First-principles data

## Nd-substituted anatase TiO2 with 2 Nd on the Ti sublattice and 1 vacancy on the O sublattice per 12 f.u., most stable configuration found, fully relaxed cell, P1 symmetry, ideal anatase axes with a ≤ b
LDA results
remark: the same calculation in r2SCAN+rVV10 missed its lab check; the anatase cell is partly reconstructed
soft phonon frequency for polarization along b: 537 cm-1
soft-mode fraction of the ionic dielectric tensor component ε_ion,bb: 0.07